Q: What does r2SCAN+rVV10 give for Sr3MoO6 (R-3)?
A: The shear modulus is 31 GPa and the Young's modulus is 85 GPa.

Task: estimate the r2SCAN+rVV10 result for Cs2(OH)Cl (P21/m).
Answer: shear modulus 6 GPa and Young's modulus 15 GPa

Task: estimate the r²SCAN result for hexagonal Ga1 Na3 P4 Sr3 (No. 186).
Answer: shear modulus 26 GPa and Young's modulus 64 GPa

Q: What does r2SCAN+rVV10 give for CaLa3Te4 (Cmmm)?
A: The shear modulus is 28 GPa and the Young's modulus is 71 GPa.